Computed values

crystal & case & method & remark & result \\
\hline
H at the Mo/SiO2 coincidence phase boundary, (110) plane of Mo against the O-terminated (0001) plane of α-quartz SiO2 & ground-state solute site, one solute per 1.19 nm² of interface, lattice-matched at 17:6 surface cells with a 4.7° twist, SiO2 strained by -0.9% and -4.3% & r2SCAN & an idealized interface, with no sites tried inside the SiO2; the partner has distorted & closest H-Mo separation at the solute atom 1.82 Å; closest H-O separation at the solute atom 2.41 Å; Bader charge of the H solute -0.36 e; V_Vor(H solute) 13.5 Å3 \\
H at the Σ3 (111)[1-10] symmetric tilt grain boundary in bcc Mo & most stable site, one solute atom per 0.69 nm² & r2SCAN & - & closest H-Mo separation at the solute atom 2.01 Å; Bader charge of the H solute -0.45 e; V_Vor(H solute) 10.7 Å3 \\